Calculations on Pmc21 AlGaN2(100) [wurtzite (11-20)] on P63mc AlN(11-20), fit 2 with r²SCAN+rVV10 with HSE06 band edges yield a valence band discontinuity ΔE$_v$ (positive if higher in AlGaN$_2$) of 0.398 eV and a conduction band discontinuity ΔE$_c$ (positive if higher in AlGaN$_2$) of -0.857 eV.
With r²SCAN+rVV10 with HSE06 band edges, we obtain for P63mc GaN(11-20) on F-43m BeSe(110) a valence band discontinuity ΔE$_v$ (positive if higher in GaN) of -1.33 eV and a conduction band discontinuity ΔE$_c$ (positive if higher in GaN) of -1.47 eV.